InAlS3 (R32, No. 155)
functional: DFT-LDA
hole mass (harmonic mean over directions): 0.632 m_e
shear modulus (Hill average): 38.42 GPa
Young's modulus (Hill average): 101.6 GPa
elastic constant C11: 157.9 GPa
elastic constant C12: 80.10 GPa
elastic constant C13: 58.98 GPa

SnGeSi10 (Cm, No. 8)
functional: DFT (PBE)
hole mass (harmonic mean over directions): 0.191 m_e
shear modulus (Hill average): 56.22 GPa
Young's modulus (Hill average): 136.6 GPa
highest zone-centre vibration of the computed cell: 493.2 cm⁻¹
energy of mixing from GeSi5 and SnSi5 in the Imm2 structure: 5.233 meV/atom
Poisson's ratio (Hill average): 0.215

Mg2Si2AsP3 (C2, No. 5)
functional: DFT (PBEsol)
hole mass (harmonic mean over directions): 0.308 m_e
shear modulus (Hill average): 30.47 GPa
Young's modulus (Hill average): 80.07 GPa
highest zone-centre vibration of the computed cell: 473.8 cm⁻¹
energy of mixing from MgSiP2 and MgSiAs2 in the I-42d structure: 2.137 meV/atom
Poisson's ratio (Hill average): 0.314

Cs3SrPb2Cl9 (P-3m1)
functional: r2SCAN meta-GGA
hole mass (harmonic mean over directions): 0.606 m_e

MoSeTe (P63mc)
functional: PBE+D3(BJ)
hole mass (harmonic mean over directions): 1.083 m_e
shear modulus (Hill average): 41.35 GPa
Young's modulus (Hill average): 98.63 GPa
elastic constant C11: 159.2 GPa
elastic constant C12: 34.48 GPa

Ge2NBr (Pmn2_1, No. 31), ultrathin sheet, 1L
functional: rev-vdW-DF2
remark: doubtful
hole mass (harmonic mean over directions): 0.843 m_e

Sb2Se2Te (R-3m, No. 166)
functional: r2SCAN+D4
hole mass (harmonic mean over directions): 0.299 m_e

Li6VBr4Cl4 (I4/mmm, No. 139)
functional: DFT-LDA
remark: doubtful
hole mass (harmonic mean over directions): 5.048 m_e

Mg2Cd3SeTe4 (Cm, No. 8)
functional: DFT (PBE)
hole mass (harmonic mean over directions): 0.505 m_e

LuNbO4 (P2_1, No. 4)
functional: DFT (PBEsol)
remark: doubtful
hole mass (harmonic mean over directions): 2.075 m_e

InGa5Al2P6Sb2 (Fmm2)
functional: r2SCAN meta-GGA
hole mass (harmonic mean over directions): 0.218 m_e
energy of mixing from Ga3AlP3Sb and In3AlP3Sb in the Pmm2 structure: 1.926 meV/atom

Al5PAs4 (Imm2, No. 44)
functional: r2SCAN meta-GGA
hole mass (harmonic mean over directions): 0.282 m_e